First-principles data

## Mo (molybdenum) (Im-3m), Mn_Mo-N_i pair, 108 atoms in the defect-free supercell
r2SCAN results
Mn–N distance in the lowest-energy configuration found: 1.85 angstrom